Crystal  Symmetry  Functional  Bulk modulus [GPa]  experimental value
triclinic Co2Ni13  P-1, No. 2  PBEsol  233  -
tetragonal Lu4Pb2C  I4/mmm, No. 139  r2SCAN  75  -
tetragonal V3B2  P4/mbm, No. 127  PBEsol  274  -
tetragonal Cs3Ca2I2Cl5  I4/mmm, No. 139  r2SCAN  19  -
CdZnGe2As4  I-4  r2SCAN  65  -
HfSb  P213  r²SCAN+rVV10  121  -
orthorhombic Y2GaSbO7  Imma, No. 74  r2SCAN  192  -
monoclinic Tb2RuGe2  C2/m, No. 12  r2SCAN  103  -
rhombohedral Y2Co3Si  R-3m, No. 166  r2SCAN  115  -
trigonal Ti2WO6  P-31m, No. 162  r²SCAN+U  235  -
orthorhombic Sr2ThO4  Pbam, No. 55  r2SCAN  100  -
CaTi63  Fmm2  PBEsol  115  -
γ-Ni  -  r2SCAN  220  bulk modulus = 190 GPa (polycrystal, 300 K)
triclinic Sr3Al3N5  P-1, No. 2  r2SCAN  113  -
monoclinic Y5Ru2O12  C2/m, No. 12  r2SCAN  167  -
Heusler YPd2Pb  -  r2SCAN  106  -